Within r2SCAN+rVV10, NaCuBe2O4 (space group C2/m) is found to have a bulk modulus B_0 of 84 GPa. rock-salt chromium(II) sulfide was studied in r2SCAN+rVV10, where its total magnetic moment per atom equals 0.0 μ_B/atom. GdPS (space group Pnma) was studied in PBE, where its bulk modulus B_0 equals 82 GPa. LaNi4Cu (space group P6/mmm) was studied in r2SCAN, where its V/N equals 14 Å^3/atom. Within r2SCANh, CuCo2FeS4 (space group C2) is found to have a formation energy of -0.7 eV/atom. Within HSE06, Sn2CsI5 (space group I4/mcm) is found to have a computed E_g (direct) of 2.35 eV. Within HSE06, RbAg3Te2 (space group C2/m) is found to have a computed band gap of 1.0 eV. Li3InBr6 (space group C2/c) was studied in HSE06, where its computed E_g (direct) equals 3.97 eV. Within PBE, MoCrLa2O6 (space group I4/m) is found to have a total magnetic moment per atom of 0.0 μ_B/atom. TcNiCl6 (space group Fm-3m) was studied in r2SCAN+rVV10, where its V/N equals 26 Å^3/atom. PbBa (space group Cmcm) was studied in r2SCAN, where its volumetric mass density equals 6.85 g/cm^3, its energy relative to competing phases equals -56 meV per atom, its E_coh per atom equals 3.22 eV/atom and its N(E_F) equals 0.28 per eV per atom. Within r2SCAN+rVV10, ordered K0.25Li0.75Br (space group Pmn21) is found to have a total magnetic moment per atom of 0.0 μ_B/atom. Within PBE, Be4Pt9Ca2B2 (space group P6/mmm) is found to have a V/N of 16 Å^3/atom. Ni2USi2 (space group P4/nmm) was studied in r2SCAN, where its bulk modulus B_0 equals 155 GPa. Within r2SCAN, Ga9Ni11 (space group P4/m) is found to have a total magnetic moment per atom of 0.0 μ_B/atom. Fe2BaAsP (space group I4mm) was studied in r2SCAN, where its total magnetic moment per atom equals 0.0 μ_B/atom. RhTeCl (space group P-3m1) was studied in r2SCAN+rVV10, where its volumetric mass density equals 6.32 g/cm^3 and its E_coh per atom equals 3.90 eV/atom. Cd3CrTe4 (space group I-42m) was studied in r2SCAN, where its volumetric mass density equals 5.48 g/cm^3, its energy relative to competing phases equals 96 meV per atom, its E_coh per atom equals 2.40 eV/atom and its N(E_F) equals 0.56 per eV per atom. NiSrO2 (space group Cmcm) was studied in r2SCAN+rVV10, where its volumetric mass density equals 5.44 g/cm^3 and its E_coh per atom equals 5.23 eV/atom. Within PBE, Mn2ZnLiSe4 (space group I-4) is found to have a formation energy of -0.6 eV/atom. Within PBE, Pd3Cs2S4 (space group Fmmm) is found to have a total magnetic moment per atom of 0.0 μ_B/atom. Within PBE, elpasolite-type AlNaCs2F6 is found to have a total magnetic moment per atom of 0.0 μ_B/atom. Within HSE06, NbLu2LiO6 (space group R3) is found to have a V/N of 13 Å^3/atom. Within r2SCAN+U, strontium lutetium oxide (SrLu2O4) (space group Fd-3m) is found to have a computed band gap of 3.8 eV.